DFT results

ordered MoS$_{0.5}$Se$_{1.5}$ (Pmm2, no. 25) by HSE06+D3 => E − E(P21/m ordering) 0.834 meV atom⁻¹